DFT results

Bi2FeMgO6 in R3, As-on-Bi substitution (site 2 of 2), 1 in 8 / HSE / density of states within about 0.4 eV of the Fermi level 0.075 states/eV per atom / spin polarisation near the Fermi level 99.80 % / net spin moment of the cell 18 μB / largest spin moment on one atom 4.101 μB
SnCsSb in C2/m, neutral Cs vacancy defect, 36-atom cell / r2SCAN+SOC / density of states within about 0.4 eV of the Fermi level 0.202 states/eV per atom
Cu3Ni2Pt in Pm / GGA-PBEsol / density of states within about 0.4 eV of the Fermi level 1.024 states/eV per atom
2H-NbSe2 in P63/mmc, Cu substituting for Nb, 1 in 8 / rev-vdW-DF2 (remark: doubtful: the cells may differ in a second way, such as a distortion that only some of them made, so their differences needn't come from the stated change) / density of states within about 0.4 eV of the Fermi level 0.588 states/eV per atom